compound & space group & system & method & remark & result \\
\hline
NbVRu & I4mm & - & DFT (PBEsol) & - & E$_f$ -0.20 eV/atom \\
CaZnGa & P63/mmc & at 0.5 GPa & DFT (PBEsol) & without LO-TO splitting & top zone-centre optical mode 211 1/cm \\
InAl$_2$As$_2$Bi & P3m1 & - & PBEsol+D3(BJ) & - & mean atomic volume 26.6 Å3/atom \\
RhCu$_2$Al$_4$ & Cmmm & - & PET-OMAD-S (machine-learned potential) & - & E$_f$ -0.49 eV/atom \\
MgVRu$_2$ & P4/mmm & - & PET-OMat-S (machine-learned potential) & - & E$_f$ -0.20 eV/atom \\
Hf$_2$SnVSe$_8$ & P3m1 & - & DFT (r2SCAN) & - & magnetization M 0.08 μB per atom \\
Zn3InAlSe3S3 & P1 & - & hybrid DFT (HSE06) & doubtful: it includes the strain energy of another functional's geometry & ΔE$_{mix}$ vs. R3 Zn$_3$InAlSe$_6$ and R3 Zn$_3$InAlS$_6$ 1.258 meV per atom \\
InGa$_3$Sb$_2$As$_2$ & R3m & - & DFT (r2SCAN) & - & lowest Γ-point phonon frequency excluding acoustic modes (imaginary reported as negative) 37.40 1/cm \\
Pt7Zn & Fm-3m & - & optB86b-vdW & - & mean atomic volume 15.1 Å3/atom \\
La$_2$Al$_2$Se$_3$S & Pm & - & hybrid DFT (HSE06) & - & largest normal-mode wavenumber at the simulation cell's Brillouin-zone center 356.3 1/cm \\
SrCa3S4 & R-3m & - & DFT-LDA & - & CBM effective mass 0.37 m_0 \\
Hf$_4$CuGa & I422 & - & hybrid DFT (HSE06) & without LO-TO splitting & top zone-centre optical mode 283 1/cm \\
LiNbRhGa & F-43m & - & RPA@r²SCAN & - & E$_f$ -0.55 eV/atom \\
ScZrW$_4$ & F-43m & -2.25% biaxial strain in (111), no Poisson relaxation & vdW-DF3-opt2 & - & mean density of states in a window of roughly ±0.2 eV centred on E$_F$ 0.640 states/eV per atom; energy difference ΔE with respect to the unstrained lattice 28.90 meV per atom; average of the two in-plane principal stresses (tension taken as positive) -11.82 GPa \\
Ga$_3$Al$_2$N$_2$P$_3$ & I-4m2 & - & PET-MAD-S 1.6 (machine-learned potential) & - & mean atomic volume 16.0 Å3/atom \\
MnCo$_2$Ga$_3$ & P4/mmm & (110) plane strained biaxially by -3.6% & DFT (r2SCAN) & - & magnetization M 0.42 μB per atom \\
Ba$_2$InAlO$_5$ & Imma & - & DFT (PBEsol) & - & arithmetic mean of the Voigt and Reuss shear moduli 57.00 GPa; isotropic Young's modulus in the Voigt–Reuss–Hill (VRH) scheme 146.1 GPa; largest normal-mode wavenumber at the simulation cell's Brillouin-zone center 806.9 1/cm; Poisson's ratio from the Hill-averaged bulk and shear moduli 0.282; polycrystalline longitudinal elastic wave velocity v$_l$ 5.559 km s⁻¹; speed of sound (shear waves, polycrystal) 3.065 km s⁻¹ \\
Zn₂AsBr & I4̄2d, #122 & - & rev-vdW-DF2 & - & E$_f$ -0.47 eV/atom \\
NiSnO$_2$ & P6$_3$/mmc & - & PBEsol+DMFT & not the ground state & largest paramagnetic-state d-shell local moment at long times 1.817 Bohr magnetons; largest instantaneous d-shell magnetic moment 1.871 Bohr magnetons \\
ScHfCu4 & P4/mmm & - & PET-MAD-S 1.6 (machine-learned potential) & - & mean atomic volume 15.0 Å3/atom \\
Mg$_4$TiAg & P4/mmm & - & DFT (PBEsol) & - & lowest Γ-point phonon frequency excluding acoustic modes (imaginary reported as negative) 84.04 1/cm \\
Ga$_5$P$_2$As$_2$Sb & Imm2 & - & PET-OMAD-S (machine-learned potential) & - & B$_0$ 66 GPa \\
Cd2SiS4 & I-42m & +3% uniaxial strain along [100] & DFT (r2SCAN) & - & lowest Γ-point phonon frequency excluding acoustic modes (imaginary reported as negative) 61.98 1/cm; mean clamped-ion dielectric constant 4.849; long-wavelength refractive index n$_∞$ averaged over polarisation directions 2.202 \\
Hf$_2$TiRu$_3$Fe$_3$Ge$_3$ & Imm2 & - & vdW-DF2 & - & E$_f$ -0.34 eV/atom \\